a collision-limit estimate on ωB97M(2)//PBE0-D3(BJ) run on the gas-phase reaction Al(vinyl)3 → Al(vinyl)2 + vinyl (remark: not checked against measurements) finished: log10 of an upper bound on the high-pressure rate constant in s⁻¹ at 200 °C = -23.8, log10 of an upper bound on the high-pressure rate constant in s⁻¹ at 300 °C = -16.3, log10 of an upper bound on the high-pressure rate constant in s⁻¹ at 400 °C = -11.0
DFT (r2SCAN) run on polar orthorhombic (Pca21) ZrO2 with Ga on 3.12% of the cation sites and Ta on 3.12% of the cation sites, stress-free, one quasi-random Zr30GaTaO64 cell, uniform polarization reversal with the polar and spacer layers swapping roles (remark: not checked against measurements; another path to the same state is lower) finished: energy barrier for polarization reversal = 56.4 meV per formula unit